1. Ca4Bi2O (space group I4/mmm): r2SCAN high-frequency dielectric constant ε$_{∞}$ (r2SCAN) 8.69